Task: estimate the r2SCAN+rVV10 result for CaCl4Hg (P4/nbm, #125).
Answer: heat of formation -1.8 eV/atom

Q: What does r2SCAN meta-GGA give for LiCa2ScC4 (Immm)?
A: The heat of formation is -0.2 eV/atom.